According to r²SCAN+rVV10, RuCp2 adsorbed on Ge(110), with one H on each top Ge atom (adsorbed without dissociation, 0.74/nm²) has a Bader charge on the adsorbate (net, positive for electron loss) of -0.01 e and an adsorption-induced vacuum level shift of -0.12 eV.
According to r²SCAN+rVV10, CO on (2×2)-reconstructed InP(100) with one H per surface P dimer (adsorbed without dissociation, 0.72/nm²) (remark: at best metastable, as a reacted form is lower in r2SCAN+rVV10; a bond of the surface opens) has a Bader charge on the adsorbate (net, positive for electron loss) of -0.82 e and an adsorption-induced vacuum level shift of 0.17 eV.